Computed values

Q: What does scalar-relativistic r2SCAN give for an isolated pair of neutral S and Cs atoms (lowest electronic state found, classical scattering by the repulsive part of the potential, Cs striking S at rest, by laboratory energy) (remark: not checked against measurements)?
A: The nuclear contribution to the stopping cross section at 515 eV is 774 eV Å², the nuclear contribution to the stopping cross section at 1544 eV is 1370 eV Å², the nuclear contribution to the stopping cross section at 5146 eV is 2220 eV Å² and the nuclear contribution to the stopping cross section at 15437 eV is 3170 eV Å².

Task: estimate the scalar-relativistic r2SCAN result for the Si + Au system (two neutral atoms in free space) (Au → Si (at rest), vs. E_lab, classical scattering on the repulsive part of V(r), lowest state found) (remark: not checked against measurements).
Answer: nuclear contribution to the stopping cross section at 801 eV 698 eV Å², nuclear contribution to the stopping cross section at 2404 eV 1320 eV Å², nuclear contribution to the stopping cross section at 8013 eV 2320 eV Å² and nuclear contribution to the stopping cross section at 24040 eV 3530 eV Å²

Task: estimate the scalar-relativistic r2SCAN result for the Tl + Bi system (two neutral atoms in free space) (Bi → Tl (at rest), vs. E_lab, classical scattering on the repulsive part of V(r), lowest state found) (remark: not checked against measurements).
Answer: nuclear contribution to the stopping cross section at 202 eV 641 eV Å², nuclear contribution to the stopping cross section at 607 eV 1300 eV Å², nuclear contribution to the stopping cross section at 2023 eV 2580 eV Å² and nuclear contribution to the stopping cross section at 6068 eV 4430 eV Å²

Task: estimate the scalar-relativistic r2SCAN result for the Ca + Tc system (two neutral atoms in free space) (Ca → Tc (at rest), vs. E_lab, classical scattering on the repulsive part of V(r), lowest state found) (remark: not checked against measurements).
Answer: nuclear contribution to the stopping cross section at 141 eV 223 eV Å², nuclear contribution to the stopping cross section at 423 eV 419 eV Å², nuclear contribution to the stopping cross section at 1409 eV 761 eV Å² and nuclear contribution to the stopping cross section at 4228 eV 1130 eV Å²

Q: What does scalar-relativistic r2SCAN give for the Ca + Zr system (two neutral atoms in free space) (Zr → Ca (at rest), vs. E_lab, classical scattering on the repulsive part of V(r), lowest state found) (remark: not checked against measurements)?
A: The nuclear contribution to the stopping cross section at 328 eV is 579 eV Å², the nuclear contribution to the stopping cross section at 983 eV is 1050 eV Å², the nuclear contribution to the stopping cross section at 3276 eV is 1790 eV Å² and the nuclear contribution to the stopping cross section at 9828 eV is 2590 eV Å².

Q: What does scalar-relativistic r2SCAN give for the Ar + Co system (two neutral atoms in free space) (Ar → Co (at rest), vs. E_lab, classical scattering on the repulsive part of V(r), lowest state found) (remark: not checked against measurements)?
A: The nuclear contribution to the stopping cross section at 168 eV is 246 eV Å², the nuclear contribution to the stopping cross section at 503 eV is 435 eV Å², the nuclear contribution to the stopping cross section at 1678 eV is 774 eV Å² and the nuclear contribution to the stopping cross section at 5034 eV is 1100 eV Å².

Task: estimate the scalar-relativistic r2SCAN result for the B + Ni system (two neutral atoms in free space) (B → Ni (at rest), vs. E_lab, classical scattering on the repulsive part of V(r), lowest state found) (remark: not checked against measurements).
Answer: nuclear contribution to the stopping cross section at 118 eV 53.2 eV Å², nuclear contribution to the stopping cross section at 355 eV 92.7 eV Å², nuclear contribution to the stopping cross section at 1184 eV 138 eV Å² and nuclear contribution to the stopping cross section at 3553 eV 168 eV Å²

Q: What does scalar-relativistic r2SCAN give for the In + Pb system (two neutral atoms in free space) (Pb → In (at rest), vs. E_lab, classical scattering on the repulsive part of V(r), lowest state found) (remark: not checked against measurements)?
A: The nuclear contribution to the stopping cross section at 280 eV is 757 eV Å², the nuclear contribution to the stopping cross section at 841 eV is 1510 eV Å², the nuclear contribution to the stopping cross section at 2805 eV is 2910 eV Å² and the nuclear contribution to the stopping cross section at 8414 eV is 4900 eV Å².

Task: estimate the scalar-relativistic r2SCAN result for an isolated pair of neutral Li and Cs atoms (lowest electronic state found, classical scattering by the repulsive part of the potential, Li striking Cs at rest, by laboratory energy) (remark: not checked against measurements).
Answer: nuclear contribution to the stopping cross section at 105 eV 25.5 eV Å², nuclear contribution to the stopping cross section at 316 eV 38.2 eV Å², nuclear contribution to the stopping cross section at 1052 eV 52.5 eV Å² and nuclear contribution to the stopping cross section at 3157 eV 61.9 eV Å²

Task: estimate the scalar-relativistic r2SCAN result for the Ne + Sc system (two neutral atoms in free space) (Ne → Sc (at rest), vs. E_lab, classical scattering on the repulsive part of V(r), lowest state found) (remark: not checked against measurements).
Answer: nuclear contribution to the stopping cross section at 145 eV 160 eV Å², nuclear contribution to the stopping cross section at 435 eV 255 eV Å², nuclear contribution to the stopping cross section at 1449 eV 405 eV Å² and nuclear contribution to the stopping cross section at 4347 eV 504 eV Å²

Q: What does scalar-relativistic r2SCAN give for the Hf + Pb system (two neutral atoms in free space) (Hf → Pb (at rest), vs. E_lab, classical scattering on the repulsive part of V(r), lowest state found) (remark: not checked against measurements)?
A: The nuclear contribution to the stopping cross section at 186 eV is 550 eV Å², the nuclear contribution to the stopping cross section at 558 eV is 1070 eV Å², the nuclear contribution to the stopping cross section at 1861 eV is 2090 eV Å² and the nuclear contribution to the stopping cross section at 5584 eV is 3670 eV Å².

Q: What does scalar-relativistic r2SCAN give for an isolated pair of neutral N and Cs atoms (lowest electronic state found, classical scattering by the repulsive part of the potential, Cs striking N at rest, by laboratory energy) (remark: not checked against measurements)?
A: The nuclear contribution to the stopping cross section at 1049 eV is 566 eV Å², the nuclear contribution to the stopping cross section at 3147 eV is 1000 eV Å², the nuclear contribution to the stopping cross section at 10489 eV is 1580 eV Å² and the nuclear contribution to the stopping cross section at 31466 eV is 2120 eV Å².

Task: estimate the scalar-relativistic r2SCAN result for an isolated pair of neutral He and Al atoms (lowest electronic state found, classical scattering by the repulsive part of the potential, Al striking He at rest, by laboratory energy) (remark: not checked against measurements).
Answer: nuclear contribution to the stopping cross section at 774 eV 193 eV Å², nuclear contribution to the stopping cross section at 2322 eV 235 eV Å², nuclear contribution to the stopping cross section at 7741 eV 232 eV Å² and nuclear contribution to the stopping cross section at 23223 eV 199 eV Å²

Q: What does scalar-relativistic r2SCAN give for the Sn + Re system (two neutral atoms in free space) (Sn → Re (at rest), vs. E_lab, classical scattering on the repulsive part of V(r), lowest state found) (remark: not checked against measurements)?
A: The nuclear contribution to the stopping cross section at 164 eV is 436 eV Å², the nuclear contribution to the stopping cross section at 491 eV is 846 eV Å², the nuclear contribution to the stopping cross section at 1638 eV is 1620 eV Å² and the nuclear contribution to the stopping cross section at 4913 eV is 2750 eV Å².

Task: estimate the scalar-relativistic r2SCAN result for the Ta + Bi system (two neutral atoms in free space) (Ta → Bi (at rest), vs. E_lab, classical scattering on the repulsive part of V(r), lowest state found) (remark: not checked against measurements).
Answer: nuclear contribution to the stopping cross section at 187 eV 564 eV Å², nuclear contribution to the stopping cross section at 560 eV 1100 eV Å², nuclear contribution to the stopping cross section at 1866 eV 2140 eV Å² and nuclear contribution to the stopping cross section at 5598 eV 3730 eV Å²

Q: What does scalar-relativistic r2SCAN give for the C + Si system (two neutral atoms in free space) (Si → C (at rest), vs. E_lab, classical scattering on the repulsive part of V(r), lowest state found) (remark: not checked against measurements)?
A: The nuclear contribution to the stopping cross section at 334 eV is 253 eV Å², the nuclear contribution to the stopping cross section at 1001 eV is 377 eV Å², the nuclear contribution to the stopping cross section at 3338 eV is 524 eV Å² and the nuclear contribution to the stopping cross section at 10015 eV is 569 eV Å².

Task: estimate the scalar-relativistic r2SCAN result for the S + Ba system (two neutral atoms in free space) (S → Ba (at rest), vs. E_lab, classical scattering on the repulsive part of V(r), lowest state found) (remark: not checked against measurements).
Answer: nuclear contribution to the stopping cross section at 123 eV 180 eV Å², nuclear contribution to the stopping cross section at 370 eV 320 eV Å², nuclear contribution to the stopping cross section at 1233 eV 519 eV Å² and nuclear contribution to the stopping cross section at 3700 eV 746 eV Å²

Task: estimate the scalar-relativistic r2SCAN result for the Mg + Sn system (two neutral atoms in free space) (Mg → Sn (at rest), vs. E_lab, classical scattering on the repulsive part of V(r), lowest state found) (remark: not checked against measurements).
Answer: nuclear contribution to the stopping cross section at 120 eV 128 eV Å², nuclear contribution to the stopping cross section at 361 eV 231 eV Å², nuclear contribution to the stopping cross section at 1205 eV 380 eV Å² and nuclear contribution to the stopping cross section at 3614 eV 540 eV Å²

Task: estimate the scalar-relativistic r2SCAN result for the Ne + Te system (two neutral atoms in free space) (Te → Ne (at rest), vs. E_lab, classical scattering on the repulsive part of V(r), lowest state found) (remark: not checked against measurements).
Answer: nuclear contribution to the stopping cross section at 732 eV 594 eV Å², nuclear contribution to the stopping cross section at 2197 eV 1090 eV Å², nuclear contribution to the stopping cross section at 7323 eV 1780 eV Å² and nuclear contribution to the stopping cross section at 21970 eV 2500 eV Å²

Q: What does scalar-relativistic r2SCAN give for an isolated pair of neutral K and La atoms (lowest electronic state found, classical scattering by the repulsive part of the potential, K striking La at rest, by laboratory energy) (remark: not checked against measurements)?
A: The nuclear contribution to the stopping cross section at 128 eV is 217 eV Å², the nuclear contribution to the stopping cross section at 384 eV is 383 eV Å², the nuclear contribution to the stopping cross section at 1281 eV is 635 eV Å² and the nuclear contribution to the stopping cross section at 3844 eV is 952 eV Å².

Q: What does scalar-relativistic r2SCAN give for the N + Bi system (two neutral atoms in free space) (Bi → N (at rest), vs. E_lab, classical scattering on the repulsive part of V(r), lowest state found) (remark: not checked against measurements)?
A: The nuclear contribution to the stopping cross section at 1592 eV is 623 eV Å², the nuclear contribution to the stopping cross section at 4776 eV is 1100 eV Å², the nuclear contribution to the stopping cross section at 15920 eV is 1840 eV Å² and the nuclear contribution to the stopping cross section at 47759 eV is 2590 eV Å².

Task: estimate the scalar-relativistic r2SCAN result for the Sc + Ru system (two neutral atoms in free space) (Ru → Sc (at rest), vs. E_lab, classical scattering on the repulsive part of V(r), lowest state found) (remark: not checked against measurements).
Answer: nuclear contribution to the stopping cross section at 325 eV 500 eV Å², nuclear contribution to the stopping cross section at 974 eV 980 eV Å², nuclear contribution to the stopping cross section at 3248 eV 1840 eV Å² and nuclear contribution to the stopping cross section at 9745 eV 2780 eV Å²

Task: estimate the scalar-relativistic r2SCAN result for the Se + Xe system (two neutral atoms in free space) (Se → Xe (at rest), vs. E_lab, classical scattering on the repulsive part of V(r), lowest state found) (remark: not checked against measurements).
Answer: nuclear contribution to the stopping cross section at 160 eV 402 eV Å², nuclear contribution to the stopping cross section at 480 eV 739 eV Å², nuclear contribution to the stopping cross section at 1601 eV 1340 eV Å² and nuclear contribution to the stopping cross section at 4804 eV 2100 eV Å²

Q: What does scalar-relativistic r2SCAN give for the Li + V system (two neutral atoms in free space) (Li → V (at rest), vs. E_lab, classical scattering on the repulsive part of V(r), lowest state found) (remark: not checked against measurements)?
A: The nuclear contribution to the stopping cross section at 114 eV is 37.4 eV Å², the nuclear contribution to the stopping cross section at 341 eV is 53.5 eV Å², the nuclear contribution to the stopping cross section at 1136 eV is 70.8 eV Å² and the nuclear contribution to the stopping cross section at 3409 eV is 76.3 eV Å².